Computed values

With r2SCAN+rVV10, we obtain for a free-standing (010) film of 6 cation layers cut from monoclinic (P21/c) Hf0.5Zr0.5O2 (Hf and Zr in alternate planes, with 1 HF taken up on each face per 27 Å² cell) (remark: not checked against measurements) a surface stress component parallel to the 5.11 Å lattice vector (positive = tensile) of 0.82 N/m, a tension-positive surface stress at right angles to the cell's 5.11 Å side of 1.69 N/m and a magnitude of the surface shear stress along the 5.11 Å cell edge of 1.53 N/m.